Computed values

dissociative attachment of an electron to the isolated 1:1 pyridine adduct of WCl5 to give the WCl5⁻ anion and free pyridine, py: pyridine
functional: B2GP-PLYP-D3(BJ)//ωB97X-D3(BJ)
remark: not checked against measurements
thermochemical threshold energy at 0 K: -1.82 eV

polar orthorhombic (Pca21) HfO2 with Lu on 6.25% of the cation sites and compensating vacancies on 1.56% of the O sites, (111) film at -2% biaxial strain, one quasi-random Hf30Lu2O63 cell, uniform polarization reversal with oxygen crossing the cation planes, through Pbcm
functional: DFT-PBEsol
remark: the same calculation in r2SCAN+rVV10 missed its lab check; real films switch at far lower fields
intrinsic coercive field from the path's steepest slope (forward): 18.6 MV/cm
intrinsic coercive field from the path's steepest slope (backward): 20.9 MV/cm

single Si atom on suspended single-layer h-BN containing a double vacancy, in the landing configuration
functional: r2SCAN+rVV10
distance from the sheet's mid-plane: 1.01 Å
Bader charge of Si: 1.48 e
magnetic moment in the PAW sphere of Si: 0.00 μB
shortest distance from the guest Si to the sheet's N: 1.76 Å
largest displacement of an atom of the sheet: 0.60 Å
net spin moment: 0.00 μB

hexagonal niobium disilicide [P6222], P trapped at a vacancy of Nb
functional: r2SCAN+rVV10 on rescaled r2SCAN geometries
remark: not checked against measurements
log10 of the vacancies per host atom needed to trap half of the P (100 °C): -34.1
log10 of the vacancies per host atom needed to trap half of the P (400 °C): -19.6
log10 of the vacancies per host atom needed to trap half of the P (800 °C): -12.9

elementary step HCOOH* → COOH* + H* on F-covered Rh(111) with 9.9 preadsorbed F atoms per nm², A = 1.01 nm²
functional: harmonic transition-state theory on RPBE//rev-vdW-DF2
remark: the barrier may be too high, as the path starts above the reactants' lowest state
log10 of the forward rate constant in s⁻¹ (200 °C): -0.3
log10 of the forward rate constant in s⁻¹ (300 °C): 1.9
log10 of the forward rate constant in s⁻¹ (400 °C): 3.4
log10 of the backward rate constant in s⁻¹ (300 °C, per site at unit coverages): 5.6

solid Ga2(C5H9O2)2(C4H9)4 (C5H9O2 has SMILES [O-]CC1CCCO1, C4H9 has SMILES [CH2-]C(C)C), hypothetical molecular crystal isostructural with the Al analogue, space group P-1, 1 f.u. per primitive cell
functional: r2SCAN+rVV10//rev-vdW-DF2
remark: the same calculation in rev-vdW-DF2 missed its lab check on differences between like compounds; melting and decomposition are ignored
log10 of the vapor pressure in Pa (25 °C): -9.2
log10 of the vapor pressure in Pa (150 °C): -0.4
log10 of the vapor pressure in Pa (200 °C): 1.8
log10 of the vapor pressure in Pa (250 °C): 3.5
sublimation temperature at a vapor pressure of 1 Torr: 483 K

wurtzite GaN [P63mc], Ca on Ga's site next to a vacancy of Ga, net spin 1 μB at charge -1 and 2 μB at charge -2, in a metastable form at charge -2
functional: DFT-HSE06
remark: one charge is never the lowest (negative U); the pair isn't bound at some charges
transition level above valence band (-1/-2): 3.09 eV
transition level below conduction band (-1/-2): 0.12 eV

substitutional F on the O site in amorphous In-Zn-O (In:Zn = 1:3)
functional: DFT-r2SCAN
remark: a learned potential made the glass; not checked against measurements; some sites trap no further electrons; some of its traps are shallow in r2SCAN, and may ionise in a larger cell
standard deviation over sites of the transition level (+1/-1): 0.38 eV

(2×1) Si0.5Ge0.5(100) with one hydrogen atom chemisorbed on each atom of the surface dimers, etch step (*GeH)(*Si)2Si(OH) + H2O(g) + H2O(g) → (*Si)2Si(OH)2 + *GeH2 + H2O(g) (H2O breaking the Si-Ge dimer bond, with a second H2O as the proton's relay), target Si bound before the step to O at 1.66 Å, Ge at 2.47 Å and two Si neighbours at 2.35 and 2.36 Å, 2.47 Å bond severed, in-plane cell area 1.22 nm²
functional: rev-vdW-DF2//r2SCAN+rVV10
remark: not checked against measurements; one random arrangement of the alloy
co-adsorption energy of both molecules before reaction (negative if bound): -0.84 eV
reaction energy (from the separated reactants to the separated products): -0.89 eV
reaction energy (from the separated reactants to the adsorbed products, before desorption): -1.18 eV
desorption energy of the gaseous product: 0.30 eV

the reaction Ru(hfac)2(CO)2* + H* → Ru(hfac)(CO)2* + Hhfac* on Ru(0001) precovered with 5.0 H per nm², 1.59 nm² cell, Hhfac: hexafluoroacetylacetone (enol), hfac: hexafluoroacetylacetonate
functional: harmonic transition-state theory on RPBE//rev-vdW-DF2
remark: the layer rearranges into a higher form than its reference, and a lower one may exist; the search may have missed a lower arrangement of the layer; DFT didn't follow the whole path; may be too fast, as any rise to the separated fragments isn't counted
log10 of the forward rate constant in s⁻¹ (200 °C, per site at unit coverages): 10.9
log10 of the forward rate constant in s⁻¹ (300 °C, per site at unit coverages): 11.5
log10 of the forward rate constant in s⁻¹ (400 °C, per site at unit coverages): 11.9

Se-doped GaAlAs2 (P-4m2, 1.56% of As sites substituted, 3.4×10²⁰ cm⁻³), ordered alloy supercell, periodic charge-neutral doping, pristine r2SCAN lattice constants, SOC not included
functional: DFT-r2SCAN
remark: not checked against measurements
band velocity relative to the undoped band's (corrected for the array's band folding, at the Fermi surface): 1
spectral weight kept by the unfolded band (at the Fermi surface): 91 %
share of the band on Se (at the Fermi surface): 2.5 %
share of the band on the replaced atom before doping (at the Fermi surface): 0.6 %

rhombohedral perovskite lanthanum aluminate, Ca_La–Ca_La center, most stable geometry for each charge state
functional: DD-r2SCAN
remark: rough, as the host's stress is far from linear; not checked against measurements
relaxation volume (charge 0): -0.9 Å³
slope of the formation energy with tensile biaxial strain in the (001) plane (charge 0): 78 meV/%
slope of the formation energy with tensile strain under uniaxial stress along [100] (charge 0, minimum over orientations): -39 meV/%
slope of the formation energy with tensile strain under uniaxial stress along [100] (charge 0, maximum over orientations): 99 meV/%

shorted FeCAP made of (001)-oriented Pca21 Hf0.5Zr0.5O2 and W(110) electrodes, 8 cation layers thick, ordered alloy, bcc W strained to match the film, abrupt single-domain model, polarization referenced to cubic fluorite, top interface with all outermost cations replaced by Sc and 1/2 O removed per outermost cation, polarization pointing toward that interface
functional: TASK on r2SCAN+rVV10 geometries
remark: not checked against measurements; the film became distorted at an interface
shift of the top interface's electron barrier from the stoichiometric interface's: -1.38 eV

polar Pca2₁ phase of ZrO2 with 6.25 cat.% La and 3.12 cat.% W, zero stress, one Zr29La2WO64 SQS supercell, coherent switching, oxygen moving across the cation planes, Pbcm pathway
functional: DFT-r2SCAN
remark: not checked against measurements
switching barrier: 137.6 meV per formula unit
energy of the reversed state relative to the start, with the dopants left in place: 4.1 meV per formula unit
spontaneous polarization (half the charge switched along c): 70.3 μC/cm²

otherwise H-passivated 3C-SiC(001)-2×1, reaction GeH4(g) → GeH3* + H* (dissociative adsorption) at the two atoms of one dimer (bare Si and bare Si), surface supercell of 1.52 nm²
functional: RPBE//r2SCAN+rVV10
remark: not checked against measurements
adsorption energy before reaction (negative if bound): 0.04 eV
reaction energy (from the separated reactants to the product): -2.37 eV

β-Si3N4 [P63/m], C on Si's site next to Mg on Si's site, charge -1, spin 1/2, about C1 symmetry, nucleus: Si with 4 N at 1.70 to 1.75 Å, 1.7 Å from the atom with the most spin
functional: DD-PBE0 on HSE06 geometries
net spin on the atom (in its Voronoi cell): 0.009 electrons